Within r2SCAN, monoclinic LaY7O12 (C2/c) is found to have a zz component of the La electric-field-gradient tensor in its principal axis system of 26.7 ×10²¹ V/m², a η of the EFG at La of 0.10, a La quadrupolar coupling magnitude of 133 MHz and a highest La NQR frequency of 28.5 MHz.
Within r2SCAN, tetragonal CaPd2InGa (P4/nmm) (remark: metallic, and in good metals electrons carry most of the heat) is found to have a B/G of 5.51, a longitudinal speed of sound of 3.88 km s⁻¹, a transverse elastic wave velocity vt of 1.48 km s⁻¹, an average acoustic velocity of 1.68 km s⁻¹, a TD of 183 K and a glass limit of κ_lat of 0.51 W m⁻¹ K⁻¹.
Within r²SCAN+rVV10, triclinic C10H8BrN3O2 (P-1) is found to have a computed E_gap of 2.6 eV.
Within r2SCAN, orthorhombic NiRhB (Fdd2) is found to have a zz component of the B electric-field-gradient tensor in its principal axis system of 0.64 ×10²¹ V/m², a η of the EFG at B of 0.96, a B quadrupolar coupling magnitude of 0.627 MHz and a highest B NQR frequency of 0.358 MHz.